| crystal | system | theory | remark | log₁₀ of uptake rate on TiSi2(001) over SiO2 (lower limit, 150 °C) | log₁₀ of uptake rate on TiSi2(001) over SiO2 (lower limit, 250 °C) | log₁₀ of uptake rate on TiSi2(001) over SiO2 (lower limit, 350 °C) | upper limit of the base-10 logarithm of the uptake rate on TiSi2(001) relative to SiO2 at 150 °C | upper limit of the base-10 logarithm of the uptake rate on TiSi2(001) relative to SiO2 at 250 °C | upper limit of the base-10 logarithm of the uptake rate on TiSi2(001) relative to SiO2 at 350 °C |
|---|---|---|---|---|---|---|---|---|---|
| bare (001) face of TiSi2 in the C54 structure versus a-SiO2 with an areal OH density of 4.1 nm⁻² | initial uptake of HfCl4 after the inhibitor ethanol (100 Pa; a layer with a one-molecule gap in each cell wherever it stays), precursor partial pressure 10 Pa | transition-state theory on rev-vdW-DF2//r2SCAN+rVV10 (no better than guessing on published processes) | this method missed its lab check on sticking probabilities; first steps on ideal surfaces, not a film's selectivity; one patch of a glass that a learned potential made; the limits are for a further step that takes 1 s or no time; the slab has a lower form; this approach missed its lab check on selectivity; uptake on TiSi2(001) is rough | -7.4 | -9.0 | -9.7 | 0.1 | 0.4 | 1.0 |